HSE06+D3(BJ) gives the point defect Pb_{Sn} in titanium tin tantalum selenide TiSnTaSe₆ (P3m1) (1 in every 4 substituted) an electronic density of states near the Fermi level (within about 0.4 eV) of 0.223 states/eV per atom.

r2SCAN meta-GGA gives Al substituting for Pt (11-fold site) in Pt2Si (P-62m) (16.7% Al) an electronic density of states near the Fermi level (within about 0.4 eV) of 0.216 states/eV per atom.

HSE06 hybrid DFT gives the Mn-Ir compound MnIr₃ (P-6m2) an electronic density of states near the Fermi level (within about 0.4 eV) of 0.693 states/eV per atom.

optB88-vdW predicts that the neutral point defect Yᵢ in barium yttrium niobium oxide Ba₃YNb₂O₉ (P-3m1) (calculated in a cell of 30 atoms) has an electronic density of states near the Fermi level (within about 0.4 eV) of 0.291 states/eV per atom.